First-principles data

According to PBEsol, Ga2Ir (#225) has a K0 of 152 GPa.
At the PET-OMat-S (machine-learned potential) level, CuRbS (#194) shows a K0 of 40 GPa.
According to MACE-MPA-0 (machine-learned potential), RuRh5 (Cmmm) has a K0 of 303 GPa.
At the PBEsol level, AlAsBiP (#115) (with the lattice vectors of TlAlPAs) shows a near-Fermi-level density of states (DOS, window half-width ≈ 0.2 eV) of 0.205 states/eV per atom.
At the PBEsol level, Al2GaIn3Sb6 (#157) (biaxially strained by +0.75% in the (0001) plane) shows an E(ε) − E(0) of 1.116 meV atom⁻¹ and an average in-plane stress (σxx + σyy)/2 (tensile > 0) of 0.743 GPa.
According to r2SCAN, delafossite AgAlO2 (R-3m) (at 12 GPa) (remark: doubtful: the k-mesh, or the interpolation on it, may be too coarse) has an αV/3 (300 K) of 3.805 10⁻⁶/K and a mode-averaged Grüneisen parameter at T = 300 K of 0.917.
At the r2SCAN+rVV10 level, AgIn2SnSr (#107) (remark: doubtful: it includes the strain energy of another functional's geometry) shows a formation energy per atom of -0.44 eV per atom.
According to r2SCAN, As2EuIO4 (#123) has a net magnetic moment μ of 0.77 μB/atom.